[r²SCAN molecular dynamics] pristine Al(110) after an uptake of 26.7 F atoms nm⁻², recoil ejection of F from the surface, 9.202 eV F recoil perpendicular to and away from the surface, outermost site, 2 F–Al surface bonds, cell area 0.90 nm², 0 K, one run: strongest attractive force pulling the fluorine atom back towards the surface = 4.35 eV/Å, displacement of F along the outward surface normal at the maximum restoring force = 0.71 angstrom, zenith angle of the direction of travel as the ejected F clears the surface = 1 deg, tangential kinetic energy of the fluorine atom as it breaks free of the surface = 0.00 eV, slab KE as F clears the surface = 0.35 eV, maximum atomic displacement in the slab as the F atom clears the surface = 0.35 angstrom